First-principles data

Compound & Case & Theory & Remark & Excess specific resistance relative to the clean boundary [fΩ m²] & RA product [fΩ m²] & Mean reflection coefficient for electrons [%] & Landauer conductance per unit area [×10¹⁵ S/m²] \\
\hline
N solute at the fcc Ir Σ3 (111)[1-10] STGB (coherent twin) & interstitial solute, 5.21×10¹⁴ atoms/cm² & PBEsol + Landauer transport & the same calculation in r2SCAN missed its lab check on pure metals' clean boundaries; may not be converged & 0.4 & 0.497 & 48.8 & 0.9820 \\
Cl at the Σ17 (530)[001] symmetric tilt grain boundary in bcc W & substituting for W, 1.14 solute atoms per nm² & r2SCAN + Landauer transport & this method missed its lab check on pure metals' clean boundaries; may not be converged & -0.060 & 1.49 & 55.5 & 0.3732 \\
F-doped (11-22)[1-100] symmetric tilt grain boundary in hcp Ru & replacing Ru, 4.23 solute atoms per nm² & LAK + Landauer transport & the same calculation in r2SCAN missed its lab check on pure metals' clean boundaries; may not be converged & 0.303 & 0.697 & 54.0 & 0.7745 \\
Mn at the Σ13(431)[-111] symmetric tilt GB in bcc Mo & replacing Mo, 3.95 solute atoms per nm² & PBEsol + Landauer transport & the same calculation in r2SCAN missed its lab check on pure metals' clean boundaries; what a magnetic solute adds depends strongly on the functional; the functionals differ on the solute's moment; may not be converged & 0.056 & 0.827 & 50.3 & 0.6084 \\
MnP-type NiSi (111) twin boundary with Ru in place of Ni & number of solute atoms per unit GB area = 2.63 nm⁻² & PBEsol + Landauer transport & the same calculation in r2SCAN missed its lab check on pure metals' clean boundaries; may not be converged & 0.030 & 1.50 & 48.2 & 0.3219 \\
molybdenum substituting for Al at the Σ11 (113)[1-10] symmetric tilt grain boundary in L1₂ Al3Sc & number of solute atoms per unit GB area = 1.81 nm⁻² & r2SCAN + Landauer transport & this method missed its lab check on pure metals' clean boundaries; may not be converged & -0.1 & 1.64 & 48.5 & 0.2950 \\
interstitial C at the Σ5 (310)[001] symmetric tilt grain boundary in θ-CuAl2 & number of solute atoms per unit GB area = 2.2 nm⁻² & LAK + Landauer transport & the same calculation in r2SCAN missed its lab check on pure metals' clean boundaries; may include another fault beside the boundary; may not be converged & 0.398 & 0.922 & 45.6 & 0.4939 \\
N-decorated Σ27 (115)[1-10] STGB in face-centered cubic Cu & interstitial solute, 3.01×10¹⁴ atoms/cm² & LAK + Landauer transport & the same calculation in r2SCAN missed its lab check on pure metals' clean boundaries; may depend on the cell's size; may not be converged & 0.261 & 0.385 & 30.2 & 0.7855 \\
O at the Σ11 (113)[1-10] symmetric tilt grain boundary in fcc Al & interstitial solute, 2.52×10¹⁴ atoms/cm² & PBEsol + Landauer transport & the same calculation in r2SCAN missed its lab check on pure metals' clean boundaries; may not be converged & 0.099 & 0.389 & 37.1 & 0.9532 \\
Ag at the Σ11 (113)[1-10] symmetric tilt grain boundary in fcc Rh & replacing Rh, 1.19 solute atoms per nm² & LAK + Landauer transport & the same calculation in r2SCAN missed its lab check on pure metals' clean boundaries; may not be converged & 0.049 & 0.235 & 35.9 & 1.526 \\